Simulation summary

MgHfP2 (R-3m) / PET-OMAD-S (machine-learned potential) / enthalpy of formation: -0.95 eV/atom
CaLu$_2$CrO$_6$ (R$\bar{3}$, #148) / LAK (remark: doubtful: it includes the strain energy of another functional's geometry) / enthalpy of formation: -3.14 eV/atom
dolomite CaMgC$_2$O$_6$ (R$\bar{3}$, #148) / AM05 (remark: doubtful: it includes the strain energy of another functional's geometry) / enthalpy of formation: -2.16 eV/atom; vs experiment: formation enthalpy -557.6 kcal/mol (dolomite, 298 K)
InGaS$_2$ (R3m, #160) / DFT-LDA (remark: doubtful: it includes the strain energy of another functional's geometry) / enthalpy of formation: -0.64 eV/atom